First-principles data

crystal  space group  system  functional  result
ordered SnSe0.25Te0.75  Cmmm, orthorhombic  neutral Se-on-Te antisite defect (site 2 of 2), supercell size: 32 atoms  HSE  computed HOMO-LUMO energy gap ΔEHL 0.000 eV
Ac2ZnMnO6  C2/m  -  GGA-PBEsol  maximum local spin moment 2.490 μ_B